Simulation summary

Q: What does rev-vdW-DF2//r²SCAN+rVV10 give for initially clean amorphous Al2O3 with 9.9 O atoms per nm² replaced by S (1.11 nm² slab cell) (remark: a rebuilt layer, which a real surface needn't reach; one patch of a glass that a learned potential made; the slab may be too thin)?
A: The vacuum potential energy step change from the unmodified surface, relative to the deep-slab potential is 1.73 eV.